DFT (r2SCAN) gives an O-vacancy defect near the SiO₂–4H-SiC(112̄0) interface (0.0 Å into the amorphous SiO2 from interface 1, total charge +1, reaction: Si-H-Si → Si-Si + H on a nearby anion) (remark: one path at one site in one model; only H's modes are counted; not checked against measurements) a ΔE_ZPE‡ (forward, H) of -0.067 eV, a ZPE(TS) − ZPE(initial state), D isotope of -0.047 eV, a ZPVE correction to the reverse reaction barrier with H of -0.153 eV, a zero-point shift of the backward barrier, ²H of -0.108 eV, a reaction-energy shift from zero-point motion for ¹H of 0.086 eV and a reaction ZPE change, products minus reactants, with D of 0.061 eV.